Formula	Case	Method	new Cl–Li bond length in the product [Å]
LiF(100) facet	ligand transfer F* + BFCl2 → Cl* + BF2Cl, which hands Cl to a top Li atom (originally bonded to 5 F), 1.18 nm² cell	r²SCAN+rVV10	2.37